{"formula": "the reaction H2O* + I* → HI* + OH* on Si-terminated Mo5Si3(110)", "xc": "rev-vdW-DF2", "remark": "not checked against measurements", "energy of reaction with all species adsorbed separately [eV]": 0.91}
{"formula": "CH3OH* → CH2OH* + H* on Mo(110) precovered with 12.5 CO/nm²", "case": "lateral cell area: 1.12 nm²", "xc": "RPBE//rev-vdW-DF2", "remark": "not checked against measurements", "energy of reaction with all species adsorbed separately [eV]": 0.95}